Simulation summary

With r²SCAN molecular dynamics, we obtain for one impact of a neutral 14.3 eV Xe atom on clean Pt(111) (target at 0 K, bombarded at 45° to the normal, line of incidence 0.70 and 1.57 Å from two Pt atoms in the top surface plane, depth zero at the highest host atom, negative on the vacuum side) (remark: one trajectory, not a mean) a slab KE at t = 296.1 fs of 2.20 eV. With r²SCAN molecular dynamics, we obtain for one impact of a neutral 5 eV H atom on monolayer MoS2 (projectile launched perpendicular to the surface, aimed to miss one top-layer sulfur atom by 1.44 Å and another by 1.89 Å, 0 K target, depths taken from the highest host atom, negative above it) (remark: one trajectory, not a mean) a slab KE at t = 0.3 fs of 0.00 eV, a slab KE at t = 2.3 fs of 0.00 eV, a slab KE at t = 4.3 fs of 0.00 eV, a slab KE at t = 6.3 fs of 0.00 eV, a slab KE at t = 8.3 fs of 0.01 eV and a slab KE at t = 10.5 fs of 0.02 eV. With r²SCAN molecular dynamics, we obtain for one impact of a neutral 25 eV Ar atom on rearranged form of amorphous SiO2 with F (incident along the normal, on a line that passes 0.81 Å from F at the top and 1.47 Å from Si 1.3 Å below the top, slab at 0 K, depths below the host's highest atom, negative above it) (remark: the total energy wasn't well conserved; one trajectory, not a mean; a learned potential made the glass) a slab KE at t = 37.2 fs of 10.20 eV, a slab KE at t = 47.2 fs of 9.08 eV, a slab KE at t = 98.4 fs of 7.75 eV, a slab KE at t = 235.2 fs of 9.41 eV, a slab KE at t = 352 fs of 5.82 eV and a slab KE at t = 522.2 fs of 4.09 eV. Calculations on one impact of a neutral 25 eV Ar atom on chlorinated monoclinic HfO2(-111), with 2.3 terminal Cl and 6.9 bridging Cl per nm² (incident along the normal, on a line that passes 0.48 Å from Cl 1.1 Å above the top and 1.72 Å from Hf 0.6 Å below the top, slab at 0 K, depths below the host's highest atom, negative above it) with r²SCAN molecular dynamics (remark: one trajectory, not a mean) yield a slab KE at t = 1.2 fs of 0.00 eV, a slab KE at t = 7.1 fs of 0.00 eV, a slab KE at t = 13 fs of 0.02 eV, a slab KE at t = 19.3 fs of 0.67 eV, a slab KE at t = 23.9 fs of 4.23 eV and a slab KE at t = 29.7 fs of 12.72 eV. With r²SCAN molecular dynamics, we obtain for one impact of a neutral 5 eV H atom on Si(100)-(2×1), with one Br on each dimer atom (incident along the normal, aimed at a point 0.1 Å from the highest Si atom, on a line that passes 0.77 Å from Br 2.1 Å above the top and 0.10 Å from Si at the top, slab at 0 K, depths below the host's highest atom, negative above it) (remark: the total energy wasn't well conserved; one trajectory, not a mean) a slab KE at t = 143.3 fs of 1.16 eV. With r²SCAN molecular dynamics, we obtain for one impact of a neutral 25 eV Cl atom on clean W(110) (impact along the surface normal, target point offset 0.1 Å from the highest W, initial lateral distances 0.10 Å to top W and 1.48 Å to subsurface W (2.1 Å deep), substrate temperature 0 K, depths referenced to the highest host atom, positive inward) (remark: one trajectory, not a mean) a slab KE at t = 0.7 fs of 0.00 eV, a slab KE at t = 5.9 fs of 0.00 eV, a slab KE at t = 11 fs of 0.01 eV, a slab KE at t = 16.3 fs of 0.04 eV, a slab KE at t = 20.4 fs of 2.78 eV and a slab KE at t = 27.4 fs of 11.99 eV. With r²SCAN molecular dynamics, we obtain for one impact of a neutral 5 eV Ar atom on graphite(0001) surface (target at 0 K, bombarded at 60° to the normal, line of incidence 1.42 and 1.17 Å from two C atoms in the top surface plane, depth zero at the highest host atom, negative on the vacuum side) (remark: the total energy wasn't well conserved; one trajectory, not a mean) a slab KE at t = 207.9 fs of 0.94 eV. With r²SCAN molecular dynamics, we obtain for one impact of a neutral 25 eV Ar atom on bare Ru(0001) (incident along the normal, aimed at a point 0.1 Å from the middle of the widest gap between the top atoms, on a line that passes 1.46 Å from Ru at the top and 1.58 Å from Ru at the top, slab at 0 K, depths below the host's highest atom, negative above it) (remark: one trajectory, not a mean) a slab KE at t = 35.8 fs of 4.25 eV, a slab KE at t = 66.7 fs of 8.22 eV, a slab KE at t = 86.5 fs of 9.72 eV, a slab KE at t = 103.6 fs of 6.57 eV, a slab KE at t = 120.1 fs of 4.47 eV and a slab KE at t = 136.4 fs of 5.63 eV. With r²SCAN molecular dynamics, we obtain for one impact of a neutral 50 eV Ar atom on rearranged form of amorphous Si3N4 with NH2 and NH (incident along the normal, on a line that passes 1.12 Å from N 4.2 Å below the top and 0.41 Å from Si 5.2 Å below the top, slab at 0 K, depths below the host's highest atom, negative above it) (remark: one trajectory, not a mean; a learned potential made the glass) a slab KE at t = 380.1 fs of 8.32 eV and a slab KE at t = 420.6 fs of 7.17 eV. With r²SCAN molecular dynamics, we obtain for one impact of a neutral 50 eV Ar atom on clean Cu(111) (normal incidence, aimed 0.1 Å from the center of the widest gap in the top layer, impact parameters 1.36 and 1.47 Å to two top-layer Cu atoms, slab temperature 0 K, depth measured from the topmost host atom (negative above it)) (remark: one trajectory, not a mean) a slab KE at t = 22.7 fs of 2.85 eV, a slab KE at t = 29.2 fs of 15.72 eV, a slab KE at t = 90.4 fs of 21.28 eV, a slab KE at t = 213.7 fs of 11.01 eV, a slab KE at t = 301.7 fs of 7.60 eV and a slab KE at t = 353 fs of 7.54 eV. Calculations on one impact of a neutral 15 eV Ar atom on bare Mo(110) (incident along the normal, aimed at a point 0.1 Å from the middle of the widest gap between the top atoms, on a line that passes 1.56 Å from Mo at the top and 1.72 Å from Mo at the top, slab at 0 K, depths below the host's highest atom, negative above it) with r²SCAN molecular dynamics (remark: one trajectory, not a mean) yield a slab KE at t = 187.1 fs of 4.61 eV.